Calculated properties

r2SCAN+rVV10 predicts that an F atom (in ClF2; bonded to Cl; F-Cl 1.65 Å) of reacted ClF3 (split into ClF2 (on O) and F (on Hf)) on fluorinated monoclinic HfO$_{2}$(001) with 7.6 × 10¹⁴ bridging F atoms/cm² (surface coverage 0.95 nm⁻²) (remark: one of several forms of this termination; the surface is metastable, as it has a lower form; other products may be lower) has a height above the adsorbate-free surface's top heavy atom of 1.5 Å. r2SCAN+rVV10 gives a Ru atom (bonded to 4 C, and to 2 Si and 2 Ti of the surface) of intact adsorbed RuCp2 on pristine C54 TiSi$_{2}$(001) (surface coverage 0.64 nm⁻²) (remark: the thin slab distorts; the surface is metastable, as it has a lower form; partly dissociated, with a bond stretched by over 18%; a bond of the surface opens) a height above the adsorbate-free surface's top heavy atom of 1.7 Å. r2SCAN+rVV10 predicts that a Cl atom (bonded to Nb; Cl-Nb 2.27 Å) of intact adsorbed NbCl5 on (OH + H)/Si(100)-(2×1) (one pair per dimer, all OH on one side of the row) (surface coverage 0.85 nm⁻²) (remark: the surface is metastable, as it has a lower form) has a height above the adsorbate-free surface's top heavy atom of 3.8 Å. r2SCAN+rVV10 predicts that a C atom (in C4O4W; bonded to O and W, and to 3 Ta of the surface; C-O 1.40 Å, C-W 2.26 Å, C-surface Ta 2.10 to 2.38 Å; one of 2 alike) of the adsorbed product of the step W(CO)5* → W(CO)4* + CO* (earlier: W(CO)6 dissociates at its bond to CO) on bare Ta(110) (coverage 0.81 per nm²) (remark: the product may have lower forms) has a height above the adsorbate-free surface's top heavy atom of 1.5 Å.